{"formula": "cubic Mg2Sn", "xc": "PET-OMat-S (machine-learned potential)", "formation energy from the elements [eV atom⁻¹]": -0.2, "experimental value": "formation enthalpy = -78.4 kJ/mol, or -0.271 eV/atom"}
{"formula": "MnFe2Pt2Ni7", "sg": "Pmm2", "xc": "MACE-MPA-0 (machine-learned potential)", "formation energy from the elements [eV atom⁻¹]": -0.2}
{"formula": "CoNiSi4", "sg": "C2/m", "xc": "DFT (PBE)", "remark": "doubtful: it includes the strain energy of another functional's geometry", "formation energy from the elements [eV atom⁻¹]": -0.4}
{"formula": "β-Al2TiO5", "sg": "Cmcm", "xc": "SevenNet-0 (machine-learned potential)", "formation energy from the elements [eV atom⁻¹]": -3.1, "experimental value": "formation enthalpy = -2625.5 kJ/mol (298 K)"}
{"formula": "Ta3ZrNb2Sn2", "sg": "Pmm2", "xc": "LAK", "remark": "doubtful: it includes the strain energy of another functional's geometry", "formation energy from the elements [eV atom⁻¹]": 0.0}
{"formula": "GeSiO4", "sg": "P2_1", "xc": "RPBE+D3", "remark": "doubtful: it includes the strain energy of another functional's geometry", "formation energy from the elements [eV atom⁻¹]": -2.0}
{"formula": "hexagonal TaSi2", "xc": "r²SCAN+rVV10", "remark": "doubtful: it includes the strain energy of another functional's geometry", "formation energy from the elements [eV atom⁻¹]": -0.5, "experimental value": "formation enthalpy = -119.2 kJ/mol, or -0.4118 eV/atom (hexagonal)"}
{"formula": "Cs2ScTlCl6", "sg": "Fm-3m", "xc": "DFT-LDA", "formation energy from the elements [eV atom⁻¹]": -2.1}
{"formula": "PtPdSi2", "sg": "Pmc2_1", "xc": "revPBE", "remark": "doubtful: it includes the strain energy of another functional's geometry", "formation energy from the elements [eV atom⁻¹]": -0.5}
{"formula": "Ge3Si", "sg": "P6_3mc", "xc": "PET-OMAD-S (machine-learned potential)", "formation energy from the elements [eV atom⁻¹]": 0.0}
{"formula": "Zr10AlGaSn6", "sg": "P-31m", "xc": "r2SCAN meta-GGA", "formation energy from the elements [eV atom⁻¹]": -0.7}
{"formula": "Hf2Ag", "sg": "I4/mmm", "xc": "DFT (PBEsol)", "remark": "doubtful: it includes the strain energy of another functional's geometry", "formation energy from the elements [eV atom⁻¹]": -0.1}
{"formula": "Ta3S4", "sg": "C2/m", "xc": "r2SCAN meta-GGA", "remark": "doubtful: it includes the strain energy of another functional's geometry", "formation energy from the elements [eV atom⁻¹]": -1.1}
{"formula": "NiBiP", "sg": "Pca21", "xc": "DFT (PBE)", "remark": "doubtful: it includes the strain energy of another functional's geometry", "formation energy from the elements [eV atom⁻¹]": 0.0}
{"formula": "In2GaAl3P5N", "sg": "P31m", "xc": "SevenNet-0 (machine-learned potential)", "formation energy from the elements [eV atom⁻¹]": -0.4}
{"formula": "ScAlO3", "sg": "R3c", "xc": "DFT (PBEsol)", "formation energy from the elements [eV atom⁻¹]": -3.4}
{"formula": "SiC", "sg": "R-3m", "xc": "rev-vdW-DF2", "remark": "doubtful: it includes the strain energy of another functional's geometry", "formation energy from the elements [eV atom⁻¹]": 0.0, "experimental value": "SiC (phase not stated): formation enthalpy = -65.3 kJ/mol (298 K)"}
{"formula": "Al2InGaTe3Se", "sg": "Immm", "xc": "DFT-LDA", "remark": "doubtful: it includes the strain energy of another functional's geometry", "formation energy from the elements [eV atom⁻¹]": -0.3}
{"formula": "Ga3PAs2", "sg": "Imm2", "xc": "r2SCAN meta-GGA", "formation energy from the elements [eV atom⁻¹]": -0.5}
{"formula": "CoNiO4", "sg": "P2/m", "case": "two-dimensional structure, 1 layer", "xc": "DFT (PBEsol)", "remark": "doubtful: it includes the strain energy of another functional's geometry", "formation energy from the elements [eV atom⁻¹]": -0.9}
{"formula": "SnSi5", "sg": "Imm2", "xc": "r²SCAN+rVV10", "remark": "doubtful: it includes the strain energy of another functional's geometry", "formation energy from the elements [eV atom⁻¹]": 0.1}
{"formula": "Y2ZnS4", "sg": "Fd-3m", "xc": "rev-vdW-DF2", "formation energy from the elements [eV atom⁻¹]": -1.8}
{"formula": "SnGeO4", "sg": "Pmn2_1", "xc": "RPBE", "remark": "doubtful: it includes the strain energy of another functional's geometry", "formation energy from the elements [eV atom⁻¹]": -1.4}
{"formula": "LaY", "sg": "R3m", "xc": "DFT (PBEsol)", "remark": "doubtful: it includes the strain energy of another functional's geometry", "formation energy from the elements [eV atom⁻¹]": 0.0}
{"formula": "Ta2Mo2CN3", "sg": "P3m1", "xc": "r2SCAN meta-GGA", "remark": "doubtful: it includes the strain energy of another functional's geometry", "formation energy from the elements [eV atom⁻¹]": -0.6}
{"formula": "Sn2Ge2SeTe3", "sg": "Pm", "case": "two-dimensional structure, 1 layer", "xc": "rev-vdW-DF2", "formation energy from the elements [eV atom⁻¹]": -0.1}
{"formula": "YNb5VSn6", "sg": "Cmm2", "xc": "DFT (PBEsol)", "remark": "doubtful: it includes the strain energy of another functional's geometry", "formation energy from the elements [eV atom⁻¹]": -0.4}
{"formula": "Zr3NbTi4Si8", "sg": "Pmm2", "xc": "PET-OMat-S (machine-learned potential)", "formation energy from the elements [eV atom⁻¹]": -0.5}
{"formula": "NaSbSeTe", "sg": "R3m", "xc": "PBE+D3(BJ)", "remark": "doubtful: it includes the strain energy of another functional's geometry", "formation energy from the elements [eV atom⁻¹]": -0.6}
{"formula": "NaLiTaNbO6", "sg": "R3", "xc": "RPBE", "remark": "doubtful: it includes the strain energy of another functional's geometry", "formation energy from the elements [eV atom⁻¹]": -2.4}
{"formula": "Zn2InAl2GaO8", "sg": "Cm", "xc": "PBEsol+D3(BJ)", "remark": "doubtful: it includes the strain energy of another functional's geometry", "formation energy from the elements [eV atom⁻¹]": -2.1}
{"formula": "InGaAl2N4", "sg": "Pm", "xc": "SevenNet-l3i5 (machine-learned potential)", "formation energy from the elements [eV atom⁻¹]": -0.8}